First-principles data

Task: estimate the r²SCAN result for an O atom (bonded to 3 In at 2.06 to 2.14 Å) in a-InGaZnO (In:Ga:Zn = 3:1:2) (defect-free, melt-quenched sample 1) (remark: such values missed their lab check; a learned potential made the glass).
Answer: C_Q (e²qQ/h) of ¹⁷O 4.89 MHz and asymmetry parameter of the nuclear quadrupole interaction 0.18

Q: What does ωB97X-D3(BJ) give for gaseous Ir(iPr-amd)(CO)2⁻ (doublet, anion of: dicarbonyl(N,N'-diisopropylacetamidinato)iridium)?
A: The N–Ir–N angle is 60 °.

Task: estimate the PBEsol ΔSCF on r²SCAN+rVV10 geometries result for a Cl atom (in Cl3Si; bonded to Si; one of 3 alike) of reacted SiCl4 (split into Cl3Si (on O) and Cl (on Mo)) on Mo(110), with half a layer of O in threefold hollows (2×1) (coverage 0.89 per nm²) (remark: its lab check passed, but had no case like this; other products may be lower).
Answer: Cl 2p3/2 XPS peak position on a Fermi-referenced binding-energy scale calibrated with one measured line 200.21 eV

Q: What does scalar-relativistic r²SCAN give for the Sb + Xe system (two neutral atoms in free space) (lowest electronic state found, relative to the separated-atom limit) (remark: not checked against measurements)?
A: The two-body interaction energy at 2.4 Å separation is 2.767 eV, the two-body interaction energy at 2.6 Å separation is 1.809 eV, the two-body interaction energy at 2.8 Å separation is 1.295 eV, the two-body interaction energy at 3 Å separation is 0.723 eV, the two-body interaction energy at 3.25 Å separation is 0.338 eV and the two-body interaction energy at 3.5 Å separation is 0.149 eV.

Task: estimate the r²SCAN+rVV10 result for a free-standing (010) film of 6 cation layers cut from polar orthorhombic (Pca21) Hf0.5Zr0.5O2 (polar axis c, Hf and Zr in alternate planes, with 1 × (O replaced by NH) on each face per 27 Å² cell) (remark: not checked against measurements; sensitive to the arrangement of H; the k-mesh can miss a band edge).
Answer: ionisation potential referenced to the higher of the two faces' vacuum levels 5.78 eV, ionization energy (IE) on the side with the lower vacuum energy 5.74 eV, χ (face with higher E_vac) 2.74 eV, electron affinity (E_vac − EC), lower-E_vac surface 2.71 eV and calculated band-gap energy (counting any surface states) 3.03 eV

Q: What does r²SCAN ΔSCF on r²SCAN+rVV10 geometries give for a C atom (in C3H10N, which has no bond to the surface; bonded to 2 H, N and C) of reacted HNEtMe (turned into C3H10N (with H from the slab, with no bond to the surface)) on amorphous SiO2 with 4.1 OH per nm² (coverage 0.69 per nm²) (remark: not checked against measurements; one small patch, and a learned potential made the glass; the surface is metastable, as it has a lower form; other products may be lower)?
A: The core-level C 1s binding-energy shift (relative to C bonded to 2 H, N and C in gaseous HNEtMe) is 0.76 eV, the initial-state part of the C 1s shift (relative to C bonded to 2 H, N and C in gaseous HNEtMe) is 1.49 eV and the final-state (screening) part of the C 1s shift (relative to C bonded to 2 H, N and C in gaseous HNEtMe) is -0.73 eV.

Task: estimate the HSE06 (partly with r²SCAN force constants) + T-matrix and Boltzmann transport result for Co_B in zincblende boron nitride (defect density 1e20 cm-3, -1 charge state, 3 unpaired spins, electron-phonon scattering not included) (remark: the same calculation in r2SCAN missed its lab check on dopants that give free carriers; the defect's scattering is probably a little low; leaves out scattering by the defect's spin or reorientation).
Answer: kL (T = 300 K, boundary scattering length 20 nm) 57.1 W/(m K), kL (T = 300 K, boundary scattering length 100 nm) 138 W/(m K) and kL (T = 300 K, boundary scattering length 1000 nm) 236 W/(m K)

Q: What does transition-state theory on ωB97M(2)//PBE0-D3(BJ) give for the gas-phase reaction Ge(OtBu)4 + HF → GeF(OtBu)3 + tBuOH (remark: not checked against measurements; the barrier from the reactants' complex may be much higher)?
A: The common logarithm of the pseudo-unimolecular rate constant in s⁻¹ at 200 °C with the co-reactant at 100 Pa is -2.4, the common logarithm of the pseudo-unimolecular rate constant in s⁻¹ at 300 °C with the co-reactant at 100 Pa is -1.5 and the common logarithm of the pseudo-unimolecular rate constant in s⁻¹ at 400 °C with the co-reactant at 100 Pa is -0.9.

Q: What does r²SCAN + harmonic transition-state theory give for migration of the oxygen interstitial in Cu (copper) [Fm3̄m] (remark: this method missed its lab check on diffusivities)?
A: The log₁₀ D (D in m²/s) at 100 °C is -14.4, the log₁₀ D (D in m²/s) at 400 °C is -10.8, the log₁₀ D (D in m²/s) at 800 °C is -9.2, the activation energy for diffusion from the Arrhenius slope at 400 °C is 0.60 eV and the log₁₀ of the diffusivity prefactor in m²/s at 400 °C is -6.3.

Task: estimate the r²SCAN+rVV10//rev-vdW-DF2 result for the reaction cyclo[C(CH2CH3)(O)CHCCHCHCH]* → CH3CH2C(O)CHCCHCHCH* on Ru(0001) (remark: the same calculation in rev-vdW-DF2 missed its lab check).
Answer: activation energy (Ea) relative to the adsorbed reactant state 0.88 eV

Q: What does r²SCAN+rVV10 give for wurtzite Al0.83Sc0.17N with In on 16.7% of the cation sites (stress-free, one quasi-random Al32Sc8In8N48 cell, single domain) (remark: not checked against measurements)?
A: The stiffness matrix element C11 is 315 GPa, the stiffness matrix element C12 is 139 GPa, the stiffness matrix element C13 is 120 GPa, the stiffness matrix element C33 is 282 GPa and the stiffness matrix element C44 is 92 GPa.

Q: What does harmonic transition-state theory on RPBE//rev-vdW-DF2 give for the reaction SiC* → C* + Si* on Si-terminated C54-TiSi2(111) (remark: the surface itself rearranges)?
A: The log10(k_rev/s⁻¹) at 300 °C, per site at unit coverages is 6.7.

Q: What does r²SCAN on r²SCAN+rVV10 geometries give for the reaction P-O + HCl → P-Cl + H-O of one molecule with one P-O bond in phosphosilicate glass with one P to eight Si (modelled as Si32P4O74) (at one 1.57 Å bond picked as typical, with the attacked P bonded to 4 O, and the leaving O to 1 P and 1 Si at an angle of 122° to the bond) (remark: barely checked against measurements; the glass is a bond-switching model; probably about 0.2 eV too low, to judge by coupled cluster on molecules)?
A: The E(TS) − E(free molecule) − E(empty glass) is 2.44 eV and the activation energy relative to the molecule's lowest-energy state next to the bond is 2.64 eV.

Task: estimate the rev-vdW-DF2 result for subsurface interstitial F under the Ir(111) surface (the most weakly bound atom of an adsorbed layer of 10.3 F atoms/nm² (6 per cell), with the others left on the surface, most stable site 2.15 to 4.3 Å deep).
Answer: maximum displacement d_max of any host atom in response to all F in the supercell 0.75 Å and F-induced host strain energy (supercell total for all F atoms) 3.58 eV

Task: estimate the RPBE result for Mgᵢ in Ni₂Al₃ [P3̄m1] (remark: not checked against measurements).
Answer: formation energy above that of the most favorable Mg site, at the Ni-rich extreme where the formation energy of a native defect falls to zero 0.32 eV, formation energy above that of the most favorable Mg site, at the Al-rich extreme where the formation energy of a native defect falls to zero 0.00 eV and relative formation energy of Mg (most stable site = 0) at chemical potentials midway between the two limits 0.03 eV

Task: estimate the ωB97M-V with measured sublimation enthalpies and rev-vdW-DF2's formation energy of the solid result for the reaction WCl5(g) + 9/2 SiH2Cl2(g) → WSi2(s) + 5/2 SiCl2(g) + 9 HCl(g) (remark: this method missed its lab check).
Answer: heat of reaction at 298 K (ΔH) 5.31 eV